DFT results

Crystal, System, Method, Remark, Result
"freestanding (011)-oriented HfO2 thin film 8 cation layers thick, cut from the ferroelectric orthorhombic Pca2_1 phase", "c as the polar axis, uptake of 2 H2O per surface plus transfer of 1 H⁺ from the positive to the negative surface, cell area 37 Å²", LDA on r²SCAN+rVV10 geometries, "not checked against measurements; rough, as the bare film leaves this phase", "energy change per cell on H2O uptake, relative to the bare film (negative if favourable) -6.736 eV"
"freestanding (011)-oriented ZrO2 thin film 8 cation layers thick, cut from the ferroelectric orthorhombic Pca2_1 phase", "biaxially strained by -3%, positive and negative faces capped with OH⁻ and H⁺ respectively, 1 of each per 36 Å² cell, polar axis [001]", one-shot HSE06 on r²SCAN+rVV10 orbitals and geometries, "not checked against measurements; it may have no barrier to the lower form; rough, as the bare film leaves this phase; only metastable", "reaction energy relative to the bare film per pair of charges added to the surfaces, with uptake of H2O (negative if favorable) -0.340 eV"
"freestanding (001)-oriented Hf0.5Zr0.5O2 thin film 6 cation layers thick, cut from the ferroelectric orthorhombic Pca2_1 phase", "polar axis c, Hf and Zr in alternate planes, with 2 × (O added as a peroxide) on each face per 26 Å² cell, faces named by its polarization as cut", r²SCAN+rVV10, "not checked against measurements; the film left that phase as it relaxed, and what it became depends on the search; rough, as the bare film leaves this phase", "energy of the peroxide-bearing film minus that of the bare film and the O2 consumed, per added O 0.227 eV"